Computed values

PBE0-D3(BJ) on r²SCAN+rVV10 geometries run on amorphous SiOCN with 11% H (modelled as Si40O40N18C10H14), reaction Si-N + CH3OH → Si-OCH3 + H-N of one molecule with one Si-N bond, at one 1.74 Å bond picked for a low transition state, with the attacked Si bonded to 1 O and 3 N, and the leaving N to 3 Si at angles of 110° and 115° to the bond (remark: the glass is a bond-switching model) finished: calculated gap of the cell at Γ (before the molecule comes) = 6.04 eV, calculated gap of the cell at Γ (with the molecule beside it, before it reacts) = 6.05 eV
PBE0-D3(BJ) on r²SCAN+rVV10 geometries run on amorphous WO3, reaction W-O + HBr → W-Br + H-O of one molecule with one W-O bond, at one 1.76 Å bond picked for a low product, with the attacked W bonded to 5 O, and the leaving O to 2 W at an angle of 126° to the bond (remark: a learned potential made the glass; its cells are open ones, with large voids) finished: calculated gap of the cell at Γ (before the molecule comes) = 4.34 eV
PBE0-D3(BJ) on r²SCAN+rVV10 geometries run on Zn2SiO4 glass, reaction Zn-O + CH3OH → Zn-OCH3 + H-O of one molecule with one Zn-O bond, at a representative 2.11 Å Zn–O bond, with the attacked Zn coordinated by 4 O, and the leaving O by 1 Si and 3 Zn at 83°, 85° and 125° to that bond (remark: a learned potential made the glass) finished: calculated gap of the cell at Γ (before the molecule comes) = 4.85 eV, calculated gap of the cell at Γ (with the molecule beside it, before it reacts) = 5.08 eV, calculated gap of the cell at Γ (in the product) = 4.83 eV
PBE0-D3(BJ) on r²SCAN+rVV10 geometries run on In2O3 glass, reaction In-O + HBr → In-Br + H-O of one molecule with one In-O bond, single representative site, r(In–O) = 2.19 Å, 6 O on the attacked In, 4 In on the leaving O, angles to the bond 97°/98°/99° (remark: a learned potential made the glass; the molecule falls apart with no barrier) finished: calculated gap of the cell at Γ (in the product) = 2.46 eV
r²SCAN+rVV10 run on amorphous SiBCN with 8% H (modelled as Si28B24N54C8H10), reaction B-N + CH3OH → B-OCH3 + H-N of one molecule with one B-N bond, at one 1.47 Å bond picked for a low product, with the attacked B bonded to 3 N, and the leaving N to 3 B at angles of 96° and 118° to the bond (remark: the glass is a bond-switching model; this glass's gap and easiest reactions may be those of defects; the molecule splits at another bond first; the attacked bond doesn't fully break) finished: calculated gap of the cell at Γ (in the product) = 2.66 eV
PBE0-D3(BJ) on r²SCAN+rVV10 geometries run on Si4O5N2 glass, reaction Si-N + H2 → Si-H + H-N of one molecule with one Si-N bond, attack at Si bearing 1 O and 3 N, one 1.71 Å bond chosen as representative, leaving N attached to 3 Si with its other bonds 113° and 119° from it (remark: a learned potential made the glass) finished: calculated gap of the cell at Γ (before the molecule comes) = 6.73 eV, calculated gap of the cell at Γ (with the molecule beside it, before it reacts) = 6.77 eV
PBE0-D3(BJ) on r²SCAN+rVV10 geometries run on amorphous GeSe, reaction Ge-Ge + H2O → Ge-OH + H-Ge of one molecule with one Ge-Ge bond, at one 2.59 Å bond picked for a low transition state and for a low product, with the attacked Ge bonded to 2 Se and 1 Ge, and the leaving Ge to 3 Se and 1 Ge at angles of 107°, 116° and 122° to the bond (remark: a learned potential made the glass) finished: calculated gap of the cell at Γ (before the molecule comes) = 1.97 eV, calculated gap of the cell at Γ (with the molecule beside it, before it reacts) = 1.94 eV, calculated gap of the cell at Γ (in the product) = 1.95 eV
PBE0-D3(BJ) on r²SCAN+rVV10 geometries run on TiO2 glass, reaction Ti-O + HCl → Ti-Cl + H-O of one molecule with one Ti-O bond, single 1.92 Å bond picked for low TS energy, attacked Ti 5-fold coordinated by O, leaving O 3-fold coordinated by Ti with its other bonds at 101° and 131° to this one (remark: a learned potential made the glass; the attacked bond doesn't fully break) finished: calculated gap of the cell at Γ (at the transition state) = 4.75 eV, calculated gap of the cell at Γ (in the product) = 4.75 eV
r²SCAN+rVV10 run on Nb2O5 glass, reaction Nb-O + H2S → Nb-SH + H-O of one molecule with one Nb-O bond, one scissile bond of 2.01 Å selected for a low-lying transition state, with 5 O around the target Nb and 2 Nb around the leaving O, whose other bond is at 151° to it (remark: a learned potential made the glass; the attacked bond doesn't fully break) finished: calculated gap of the cell at Γ (at the transition state) = 3.03 eV, calculated gap of the cell at Γ (in the product) = 2.42 eV
PBE0-D3(BJ) on r²SCAN+rVV10 geometries run on amorphous SiO2 with one OH group to six Si (modelled as Si36O75H6), reaction Si-OH + H2S → Si-SH + H2O of one molecule with one Si-OH bond, at one 1.61 Å bond picked as typical, with the attacked Si bonded to 4 O, and the leaving O to 1 H and 1 Si at an angle of 117° to the bond (remark: the glass is a bond-switching model; the highest of 2 saddles; a higher saddle may lie on the way) finished: calculated gap of the cell at Γ (at the transition state) = 5.88 eV
PBE0-D3(BJ) on r²SCAN+rVV10 geometries run on Y2Si2O7 glass, reaction Si-O + HF → Si-F + H-O of one molecule with one Si-O bond, at one 1.61 Å bond chosen for a low-energy saddle point, where the Si under attack has 4 O neighbours and the leaving O has 1 Si and 2 Y, its other bonds lying at 88° and 141° to this one (remark: a learned potential made the glass) finished: calculated gap of the cell at Γ (before the molecule comes) = 6.71 eV
PBE0-D3(BJ) on r²SCAN+rVV10 geometries run on HfO2 glass, reaction Hf-O + H2S → Hf-SH + H-O of one molecule with one Hf-O bond, single representative site, r(Hf–O) = 2.28 Å, 8 O on the attacked Hf, 4 Hf on the leaving O, angles to the bond 90°/97°/100° (remark: a learned potential made the glass) finished: calculated gap of the cell at Γ (before the molecule comes) = 6.33 eV
PBE0-D3(BJ) on r²SCAN+rVV10 geometries run on amorphous GeS2, reaction S-S + HCl → S-Cl + H-S of one molecule with one S-S bond, at one 2.06 Å bond picked as typical, with the attacked S bonded to 1 S and 1 Ge, and the leaving S to 1 S and 1 Ge at an angle of 100° to the bond (remark: a learned potential made the glass) finished: calculated gap of the cell at Γ (before the molecule comes) = 2.79 eV
r²SCAN+rVV10 run on Zr2Al2O7 glass, reaction Zr-O + H2 → Zr-H + H-O of one molecule with one Zr-O bond, one representative scissile bond (2.21 Å), attacked Zr centre bound to 7 O, leaving-group O bound to 2 Al and 1 Zr at 97° and 139° to the scissile bond (remark: a learned potential made the glass; the attacked bond doesn't fully break; a higher saddle may lie on the way) finished: calculated gap of the cell at Γ (at the transition state) = 3.82 eV
r²SCAN+rVV10 run on amorphous InGaZnO4, reaction Zn-O + HCl → Zn-Cl + H-O of one molecule with one Zn-O bond, at one 1.92 Å bond picked for a low transition state, with the attacked Zn bonded to 4 O, and the leaving O to 2 Ga and 1 Zn at angles of 122° and 123° to the bond (remark: a learned potential made the glass) finished: calculated gap of the cell at Γ (before the molecule comes) = 1.43 eV
PBE0-D3(BJ) on r²SCAN+rVV10 geometries run on amorphous GeO2, reaction Ge-O + HBr → Ge-Br + H-O of one molecule with one Ge-O bond, at one 1.76 Å bond picked as typical, with the attacked Ge bonded to 4 O, and the leaving O to 2 Ge at an angle of 116° to the bond (remark: a learned potential made the glass) finished: calculated gap of the cell at Γ (before the molecule comes) = 6.01 eV, calculated gap of the cell at Γ (with the molecule beside it, before it reacts) = 4.78 eV
r²SCAN+rVV10 run on hydrogenated amorphous silicon, with 10% H (modelled as H12Si108), reaction Si-Si + HBr → Si-Br + H-Si of one molecule with one Si-Si bond, at one 2.33 Å bond picked for a low transition state, with the attacked Si bonded to 4 Si, and the leaving Si to 4 Si at angles of 89°, 111° and 134° to the bond (remark: a learned potential made the glass; the attacked bond doesn't fully break) finished: calculated gap of the cell at Γ (at the transition state) = 1.27 eV, calculated gap of the cell at Γ (in the product) = 1.28 eV
PBE0-D3(BJ) on r²SCAN+rVV10 geometries run on amorphous Ta2O5, reaction Ta-O + H2S → Ta-SH + H-O of one molecule with one Ta-O bond, at one 2.02 Å bond picked as typical, with the attacked Ta bonded to 6 O, and the leaving O to 2 Ta at an angle of 167° to the bond (remark: a learned potential made the glass) finished: calculated gap of the cell at Γ (before the molecule comes) = 5.48 eV, calculated gap of the cell at Γ (with the molecule beside it, before it reacts) = 5.12 eV
PBE0-D3(BJ) on r²SCAN+rVV10 geometries run on ZnSnO3 glass, reaction Zn-O + H2O → Zn-OH + H-O of one molecule with one Zn-O bond, at one 2 Å bond chosen for a low-energy saddle point, where the Zn under attack has 4 O neighbours and the leaving O has 2 Zn and 1 Sn, its other bonds lying at 97° and 125° to this one (remark: a learned potential made the glass) finished: calculated gap of the cell at Γ (before the molecule comes) = 3.16 eV, calculated gap of the cell at Γ (with the molecule beside it, before it reacts) = 3.10 eV, calculated gap of the cell at Γ (at the transition state) = 3.16 eV, calculated gap of the cell at Γ (in the product) = 3.08 eV
PBE0-D3(BJ) on r²SCAN+rVV10 geometries run on porous organosilicate glass (SiCOH) with two methyl groups to three Si (modelled as Si27C18O45H54), reaction Si-CH3 + H2S → Si-SH + CH4 of one molecule with one Si-CH3 bond, at one 1.84 Å bond picked as typical, with the attacked Si bonded to O at 1.62, O at 1.62, O at 1.64 and C at 1.84 Å, and the leaving C to H at 1.09, H at 1.09, H at 1.10 and Si at 1.84 Å at angles of 111°, 111° and 111° to the bond (remark: the glass is a bond-switching model) finished: calculated gap of the cell at Γ (before the molecule comes) = 7.82 eV, calculated gap of the cell at Γ (with the molecule beside it, before it reacts) = 6.43 eV, calculated gap of the cell at Γ (at the transition state) = 5.71 eV, calculated gap of the cell at Γ (in the product) = 6.66 eV
PBE0-D3(BJ) on r²SCAN+rVV10 geometries run on As2Se3 glass, reaction As-Se + H2 → As-H + H-Se of one molecule with one As-Se bond, one typical bond, r = 2.45 Å, θ(As–Se–As) = 85°, nearest neighbors of attacked As: 3 Se, of leaving Se: 2 As (remark: a learned potential made the glass) finished: calculated gap of the cell at Γ (before the molecule comes) = 2.62 eV, calculated gap of the cell at Γ (with the molecule beside it, before it reacts) = 2.63 eV, calculated gap of the cell at Γ (at the transition state) = 2.21 eV, calculated gap of the cell at Γ (in the product) = 2.57 eV
PBE0-D3(BJ) on r²SCAN+rVV10 geometries run on SrTiO3 glass, reaction Sr-O + NH3 → Sr-NH2 + H-O of one molecule with one Sr-O bond, at one 2.5 Å bond picked as typical, with the attacked Sr bonded to 8 O, and the leaving O to 1 Ti and 4 Sr at angles of 87°, 95°, 104° and 105° to the bond (remark: a learned potential made the glass; the attacked bond doesn't fully break) finished: calculated gap of the cell at Γ (at the transition state) = 5.43 eV, calculated gap of the cell at Γ (in the product) = 5.24 eV
PBE0-D3(BJ) on r²SCAN+rVV10 geometries run on amorphous Ta3N5, reaction Ta-N + NH3 → Ta-NH2 + H-N of one molecule with one Ta-N bond, at one 2.06 Å bond picked as typical, with the attacked Ta bonded to 5 N, and the leaving N to 4 Ta at angles of 100°, 112° and 134° to the bond (remark: a learned potential made the glass; the attacked bond doesn't fully break) finished: calculated gap of the cell at Γ (at the transition state) = 3.04 eV, calculated gap of the cell at Γ (in the product) = 2.99 eV
PBE0-D3(BJ) on r²SCAN+rVV10 geometries run on Si52N56H16 model of Si-rich a-SiN:H with 13% hydrogen content, reaction Si-N + HBr → Si-Br + H-N of one molecule with one Si-N bond, at one 1.73 Å bond picked as typical, with the attacked Si bonded to 1 H and 3 N, and the leaving N to 1 H and 2 Si at angles of 107° and 149° to the bond (remark: the glass is a bond-switching model; the molecule falls apart with no barrier; the attacked bond doesn't fully break) finished: calculated gap of the cell at Γ (in the product) = 3.96 eV